Formula; Space group; Case; Functional; Result
monoclinic SrEuCN₂I₂; Cm; -; DFT (r2SCAN); "average atomic basin volume of strontium from Bader analysis 19.8 Å^3; average atomic basin volume of europium from Bader analysis 21.8 Å^3; average atomic basin volume of carbon from Bader analysis 7.3 Å^3; average atomic basin volume of nitrogen from Bader analysis 18.8 Å^3; average atomic basin volume of iodine from Bader analysis 56.3 Å^3"
monoclinic BiSn₂Mg₈; C2/m; -; DFT (r2SCAN); "elastic constant C11 55.8 GPa; elastic constant C12 17.2 GPa; elastic constant C13 31.0 GPa; elastic constant C22 80.6 GPa; elastic constant C23 24.6 GPa; elastic constant C33 58.2 GPa"
cubic IrBaKH₆; F4̄3m; Mössbauer hyperfine parameters of 193Ir; DFT (r2SCAN); "chemical isomer shift of Ir relative to iridium metal 0.35 mm/s; Ir Mössbauer ΔEQ 0.00 mm/s"
tetragonal AuRhFe₂; I4/mmm; -; DFT (r2SCAN); "interband imaginary permittivity ε″ at 3 eV 16; interband imaginary permittivity ε″ at 5 eV 5.4"
orthorhombic PtTi₄N₂; Cmcm; -; DFT (r2SCAN); "density of states at the Fermi level with spin-orbit coupling 0.56 per eV per atom; cohesive energy including spin-orbit coupling 6.24 eV atom⁻¹"
triclinic C₉H₉N₃O₂; P1̄; -; r2SCAN+rVV10; "K/μ 2.37; vl 3.88 km/s; shear-wave speed cs 2.02 km/s; vm 2.26 km/s; Debye temperature (ΘD) 325 K; minimum lattice thermal conductivity κ_min 1.0 W/m-K"
monoclinic Ba₆Sb₂PS; P2₁/c; -; r2SCAN+rVV10; net spin moment 0.10 μB/atom
tetragonal In₆Cu₄Y; I4̄2m; -; DFT (r2SCAN); "shortest Cu–Cu bond length 2.52 Å; NN Cu–In separation 2.55 Å; NN Y–In separation 3.28 Å"